C vacancy near the interface of SiO2 on 4H-SiC(11-20), at a depth of 3.8 Å in the 4H-SiC from interface 1, site bound to 4 Si by r2SCAN (remark: one site in one model; shallow levels aren't counted) → stable charge with the Fermi level at the VBM of 4H-SiC 2 e, stable charge with the Fermi level at the CBM of 4H-SiC -2 e